DFT results

compound & symmetry & method & result \\
\hline
CaTiCl6 & R-3 & PBEsol & elastic stiffness constant C13 14.91 GPa; elastic stiffness constant C33 39.44 GPa; elastic stiffness constant C44 19.00 GPa; median optical transition energy E_med 6.133 eV; Poisson's ratio (Voigt–Reuss–Hill average) 0.238; vL (polycrystal) 3.762 km s⁻¹ \\
Mn2Al & I4/mmm & optPBE-vdW & elastic stiffness constant C13 159.6 GPa; elastic stiffness constant C33 271.3 GPa; elastic stiffness constant C44 171.8 GPa; Poisson's ratio (Voigt–Reuss–Hill average) 0.245; vL (polycrystal) 7.526 km s⁻¹; polycrystalline transverse sound velocity 4.372 km s⁻¹ \\
Sc2SbTe & R-3m & LDA & elastic stiffness constant C13 56.96 GPa; elastic stiffness constant C33 107.8 GPa; elastic stiffness constant C44 61.63 GPa; Poisson's ratio (Voigt–Reuss–Hill average) 0.265; vL (polycrystal) 4.705 km s⁻¹; polycrystalline transverse sound velocity 2.659 km s⁻¹ \\
BaZrN2 & R-3m & PBEsol & elastic stiffness constant C13 73.73 GPa; elastic stiffness constant C33 352.8 GPa; elastic stiffness constant C44 78.29 GPa; Poisson's ratio (Voigt–Reuss–Hill average) 0.241; vL (polycrystal) 6.319 km s⁻¹; polycrystalline transverse sound velocity 3.690 km s⁻¹ \\
Gd2Cu2S5 & P42/m & PBEsol & elastic stiffness constant C13 56.23 GPa; elastic stiffness constant C33 157.8 GPa; elastic stiffness constant C44 3.86 GPa; maximum atom-resolved spin moment 6.884 Bohr magnetons; Poisson's ratio (Voigt–Reuss–Hill average) 0.416 \\
Rb2SCl4Br2 & I4/mmm & r2SCAN & elastic stiffness constant C13 11.53 GPa; elastic stiffness constant C33 22.08 GPa; elastic stiffness constant C44 10.89 GPa; Poisson's ratio (Voigt–Reuss–Hill average) 0.262; vL (polycrystal) 2.875 km s⁻¹; polycrystalline transverse sound velocity 1.633 km s⁻¹ \\
KMgIrCl6 & P312 & PBEsol & elastic stiffness constant C13 13.11 GPa; elastic stiffness constant C33 21.13 GPa; elastic stiffness constant C44 7.86 GPa; median optical transition energy E_med 8.656 eV; Poisson's ratio (Voigt–Reuss–Hill average) 0.299; vL (polycrystal) 3.167 km s⁻¹ \\
CrMoC2 & P-6m2 & HSE06 & elastic stiffness constant C13 195.9 GPa; elastic stiffness constant C33 930.2 GPa; elastic stiffness constant C44 294.2 GPa; Poisson's ratio (Voigt–Reuss–Hill average) 0.221; vL (polycrystal) 9.727 km s⁻¹; polycrystalline transverse sound velocity 5.822 km s⁻¹ \\
NbOF2 & P4/mmm & r2SCAN & elastic stiffness constant C13 29.62 GPa; elastic stiffness constant C33 552.5 GPa; elastic stiffness constant C44 28.41 GPa; Poisson's ratio (Voigt–Reuss–Hill average) 0.329; vL (polycrystal) 7.562 km s⁻¹; polycrystalline transverse sound velocity 3.816 km s⁻¹ \\
ordered AlP0.4As0.6 & I-4m2 & PBEsol & elastic stiffness constant C13 59.05 GPa; elastic stiffness constant C33 114.4 GPa; elastic stiffness constant C44 54.16 GPa; Poisson's ratio (Voigt–Reuss–Hill average) 0.272; Vickers hardness (empirical model) 6.318 GPa; vL (polycrystal) 6.469 km s⁻¹ \\
VIr3 & I4/mmm & r2SCAN & elastic stiffness constant C13 226.6 GPa; elastic stiffness constant C33 580.0 GPa; elastic stiffness constant C44 256.1 GPa; Poisson's ratio (Voigt–Reuss–Hill average) 0.248; vL (polycrystal) 5.743 km s⁻¹; polycrystalline transverse sound velocity 3.323 km s⁻¹ \\
vanadium digermanide (VGe2) & I4/mmm & HSE06 & elastic stiffness constant C13 80.31 GPa; elastic stiffness constant C33 308.1 GPa; elastic stiffness constant C44 159.5 GPa; Poisson's ratio (Voigt–Reuss–Hill average) 0.193; vL (polycrystal) 6.424 km s⁻¹; polycrystalline transverse sound velocity 3.963 km s⁻¹ \\